{"compound": "dissociation of adsorbed SiHI2 into SiHI* and I* on Si-terminated TaSi2(10-12)", "method": "harmonic transition-state theory on rev-vdW-DF2", "remark": "this method missed its lab check on barriers; no saddle, as the path falls straight to the products", "base-10 logarithm of the forward reaction rate constant in s⁻¹ at 200 °C": 11.2, "base-10 logarithm of the forward reaction rate constant in s⁻¹ at 300 °C": 11.3, "base-10 logarithm of the forward reaction rate constant in s⁻¹ at 400 °C": 11.4}
{"compound": "the reaction Co(CH3)Cl* → CoCl* + CH3* on Co(0001)", "method": "harmonic transition-state theory on RPBE//rev-vdW-DF2", "base-10 logarithm of the forward reaction rate constant in s⁻¹ at 200 °C": 7.6, "base-10 logarithm of the forward reaction rate constant in s⁻¹ at 300 °C": 8.5, "base-10 logarithm of the forward reaction rate constant in s⁻¹ at 400 °C": 9.2, "log10 of the reverse rate constant in s⁻¹ at 300 °C, per site at unit coverages": 6.6}